Computed values

| Crystal | Symmetry | Case | Method | Remark | Result |
|---|---|---|---|---|---|
| AlCo | Pm$\bar{3}$m | under a constant hydrostatic tension of 2 GPa, in tension along [111], other stresses relaxed, stress and strain counted from the hydrostatic state | RPBE | - | true stress at 15% elongation 22.8 GPa; true stress at 17.5% elongation 23.6 GPa; true stress at 20% elongation 24.2 GPa; true stress at 22.5% elongation 24.4 GPa; true stress at 25% elongation 24.5 GPa; true stress at 27.5% elongation 24.4 GPa |
| TiSi$_{2}$ | Cmcm | C49 structure, axes a < c < b, in tension along [001], other stresses relaxed | PBEsol | past the first instability in r2SCAN | true stress at 15% elongation 24.9 GPa; true stress at 17.5% elongation 26.1 GPa; true stress at 20% elongation 25.4 GPa |
| ZrO$_{2}$ | P2$_{1}$/c | baddeleyite structure, axes a < b < c, β = 99°, in tension along [010], other stresses relaxed | PBEsol | - | true stress at 11.2% elongation 25.2 GPa; true stress at 11.6% elongation 25.2 GPa; true stress at 11.9% elongation 25.0 GPa; true stress at 12.2% elongation 24.8 GPa |
| Pd | Fm$\bar{3}$m | in tension along [100], other stresses relaxed | RPBE | past the first instability in r2SCAN | true stress at 37.5% elongation 20.4 GPa; true stress at 40% elongation 20.2 GPa; true stress at 42.5% elongation 19.9 GPa |
| NiSi | Pnma | MnP-type structure, axes b < a < c, in uniaxial strain normal to (010), lateral lattice held | RPBE | not well converged with the k-mesh, so an early peak may not be real | true stress at 1.2% elongation 2.36 GPa; true stress at 3% elongation 5.74 GPa; true stress at 6% elongation 10.9 GPa; true stress at 9% elongation 15.5 GPa; true stress at 12% elongation 19.6 GPa |
| Cu | Fm$\bar{3}$m | ordered alloy with zirconium at a site fraction x = 1/16 on the copper sublattice, neutral Cu15Zr cell of symmetry Fmmm, in tension along [110], other stresses relaxed | PBEsol | - | true stress at 1% elongation 1.13 GPa; true stress at 2.5% elongation 2.44 GPa; true stress at 5% elongation 3.61 GPa; true stress at 6.2% elongation 3.77 GPa; true stress at 7.5% elongation 3.67 GPa; true stress at 10% elongation 2.26 GPa |
| ZnO | P63mc | wurtzite structure, under a constant hydrostatic pressure of 4 GPa, in tension along [0001], other stresses relaxed, stress and strain counted from the hydrostatic state | RPBE | - | true stress at 15% elongation 23.1 GPa; true stress at 15.9% elongation 23.4 GPa; true stress at 16.2% elongation 23.4 GPa; true stress at 16.9% elongation 23.0 GPa; true stress at 17.5% elongation 22.1 GPa |
| Ru | P6$_{3}$/mmc | ordered alloy with selenium at a site fraction x = 1/16 on the ruthenium sublattice, neutral Ru15Se cell of symmetry Pm, in tension along [0001], other stresses relaxed | r2SCAN | run without spin, though a magnetic state lies lower at the highest stress; the cell distorts with no load, and only one orientation of that was followed | true stress at 11.2% elongation 27.4 GPa; true stress at 12.5% elongation 26.6 GPa |
| IrSi | Pnma | MnP-type structure, axes b < a < c, in tension along [001], other stresses relaxed | r2SCAN | - | true stress at 1% elongation 2.15 GPa; true stress at 2.5% elongation 5.48 GPa; true stress at 5% elongation 10.5 GPa; true stress at 7.5% elongation 15.3 GPa; true stress at 10% elongation 19.3 GPa; true stress at 12.5% elongation 22.8 GPa |
| NiAl | Pm-3m | under a constant hydrostatic tension of 2 GPa, in tension along [100], other stresses relaxed, stress and strain counted from the hydrostatic state | r2SCAN | - | true stress at 1% elongation 1.02 GPa; true stress at 2.5% elongation 2.28 GPa; true stress at 5% elongation 4.20 GPa; true stress at 7.5% elongation 5.75 GPa; true stress at 10% elongation 6.89 GPa; true stress at 12.5% elongation 8.01 GPa |
| WC | P$\bar{6}$m2 | WC-type structure, in tension along [0001], other stresses relaxed | r2SCAN | past the first instability in r2SCAN | true stress at 30% elongation 111.5 GPa; true stress at 32.5% elongation 109.9 GPa; true stress at 35% elongation 106.9 GPa |
| Mo | Im-3m | ordered alloy with Sb on 1 of 16 Mo sites, neutral Mo15Sb cell of symmetry Pm-3m, in tension along [100], other stresses relaxed | r2SCAN | - | true stress at 1% elongation 3.16 GPa; true stress at 2.5% elongation 7.55 GPa; true stress at 5% elongation 13.9 GPa; true stress at 7.5% elongation 18.9 GPa; true stress at 10% elongation 22.3 GPa; true stress at 12.5% elongation 23.9 GPa |
| LiF | Fm$\bar{3}$m | in tension along [111], other stresses relaxed | r2SCAN | past the first instability in r2SCAN | true stress at 17.5% elongation 23.2 GPa; true stress at 20% elongation 25.8 GPa; true stress at 22.5% elongation 27.9 GPa; true stress at 25% elongation 29.9 GPa; true stress at 27.5% elongation 31.5 GPa; true stress at 30% elongation 33.1 GPa |
| SnS2 | P-3m1 | 1T polytype, in tension along [0001], other stresses relaxed | optB88-vdW | - | true stress at 1% elongation 0.25 GPa; true stress at 2.5% elongation 0.57 GPa; true stress at 5% elongation 0.95 GPa; true stress at 7.5% elongation 1.23 GPa; true stress at 10% elongation 1.36 GPa; true stress at 12.5% elongation 1.45 GPa |
| Al$_{3}$Ni$_{2}$ | P$\bar{3}$m1 | D513 structure, in tension along [10-10], other stresses relaxed | r2SCAN | - | true stress at 15% elongation 19.9 GPa; true stress at 17.5% elongation 20.5 GPa; true stress at 20% elongation 20.4 GPa; true stress at 22.5% elongation 19.8 GPa |